Simulation summary

r²SCAN run on NaTaW₂Si₆N₁₂ in No. 189 finished: bulk elastic modulus = 119 GPa
r²SCAN run on HfO2 in Pbcn finished: high-frequency dielectric constant ε∞ (r2SCAN) = 4.38; vs observed: HfO2 (phase not stated): electronic permittivity = 4 (refractive index squared)
evGW0 from r2SCAN run on YInSe₃ in No. 160 finished: minimum direct band gap (evGW0) = 1.97 eV
r2SCAN, for the best-conducting or the mean polarisation run on Ca₃Mg₂Hg₃ in No. 193 finished: lowest plasmon energy for the most conductive or the average polarisation = 10.09 eV